When Ag4CuNiAl2Te8 (C2) is calculated with GGA-PBEsol, the volume per atom is 28.1 Å3/atom. When neutral v_Ge (site 4 of 8) in SnGe2 (Pmm2) (24-atom host supercell) is calculated with LDA, the density of states within about 0.4 eV of the Fermi energy is 0.246 states/eV per atom. When a neutral Hf-on-Ir antisite in HfIr3B4 (P63/m) (32-atom cell) is calculated with rev-vdW-DF2, the density of states within about 0.4 eV of the Fermi energy is 0.270 states/eV per atom. When Ca3Mg2In2 (Immm) is calculated with r²SCAN, the volume per atom is 29.0 Å3/atom. When Au_Ir in Y2IrRh (Fm-3m) (substitution level 1/8) is calculated with vdW-DF2, the substitution energy E_sub is 0.28 eV. We ran GGA-PBEsol on Pb2Sn4TeSSe4 (Cmmm) and found that its formation energy per atom is -0.41 eV/atom. We ran LDA on a 2D sheet of Ga3TeSeS (Cm) (thickness 1 layer) and found that its conduction-band effective mass is 0.18 m0. We ran HSE on neutral Ba_i in Ba2Pt6BSb (R-3m) (30-atom host supercell) and found that its density of states within about 0.4 eV of the Fermi energy is 0.304 states/eV per atom.